[rev-vdW-DF2] pseudomorphic Fe film on Au(110) (remark: the same calculation in r2SCAN+rVV10 missed its lab check on wetting; two layers have merged into one denser, buckled layer; a form with a torn or sheared substrate is lower): energy per atom to add monolayer 2 from the unstrained bulk metal = 0.79 eV
[r2SCAN meta-GGA] amorphous indium-zinc oxide (1:1 In:Zn), In atom (bonded to 6 O; 3.58 Å from the defect) at interstitial H (charge -1; as H on metal; nearest metals In at 1.8 Å, Zn at 2.3 Å, Zn at 2.6 Å, Zn at 2.7 Å and In at 3.2 Å) (remark: not checked against measurements; a learned potential made the glass; usually not the lowest form at this charge; without the cell's charged background, about 0.2 eV higher per unit of positive charge; with the core hole its sign may differ): initial-state In 1s binding-energy shift (relative to its element's mean in the defect-free film) = -0.32 eV, initial-state In 1s binding-energy shift (relative to the same atom without the defect) = -0.03 eV
[PBEsol ΔSCF on r²SCAN geometries] 4H-silicon carbide, tantalum substitutional on silicon (TaSi), 4H polytype, charge +1, on the Si site with 4 C at 1.88 to 1.89 Å, atom: C with 4 Si at 1.90 to 1.92 Å, 3.1 Å from the defect (remark: such values missed their lab check): core-level C 1s binding-energy shift (relative to the same site in the perfect crystal) = 0.56 eV, core-level C 1s binding-energy shift (relative to the mean over C's sites in the perfect crystal) = 0.59 eV
[r2SCAN meta-GGA] monoclinic hafnium oxide, gold hopping between interstitial positions, path: the lowest for long-range travel, charge +3 (remark: a rival form or path lies close; not checked against measurements): lowest principal value of the saddle's elastic dipole less the ground state's orientation average (positive if it expands the crystal) = -0.9 eV, middle principal value of the saddle's elastic dipole less the ground state's orientation average (positive if it expands the crystal) = 12.6 eV, highest principal value of the saddle's elastic dipole less the ground state's orientation average (positive if it expands the crystal) = 18.5 eV
[r²SCAN+rVV10] phenol adsorbed on α-cristobalite SiO2(101) with 2.4 OSiMe3 and 2.4 OH per nm², intact molecule, surface coverage 0.61 nm^-2 (remark: distant slab atoms move, so it may depend on the cell's size; one of several forms of this termination): shortest hydrogen bond (O-H···O, from the surface's H to the acceptor) = 1.75 Å, largest change in O-H bond length on adsorption = 0.015 Å
[RPBE//rev-vdW-DF2] dissociation of adsorbed cyclo[C(CH2CH3)(SiH2)CHCHCHCH] into adsorbed EtCp and SiH2 on the Si-terminated IrSi(011) surface (lattice parameters b < a < c) (remark: not checked against measurements): reaction energy (each species adsorbed separately) = -0.11 eV
[PBE0-D3(BJ)/SMD//B3LYP-D4 with 12 explicit outer waters] [Cu(C3H4N2)(OH)](aq) + C3H3N2⁻(aq) ⇌ [Cu(C3H3N2)2]⁻(aq) + H2O, ligand, in any protonation state: pyrazole (remark: the same calculation in ωB97M-V/SMD missed its lab check; the method's mean absolute error on like measurements is 2.2 log units): log10 of the binding constant at 25 °C = 5.7
[r²SCAN+rVV10] lone Sn atom on a free-standing graphene membrane with a divacancy, 4 of its perimeter carbon atoms being replaced by N, where the atom settles on the sheet (remark: this method missed its lab check): distance from the sheet's mid-plane = 1.26 Å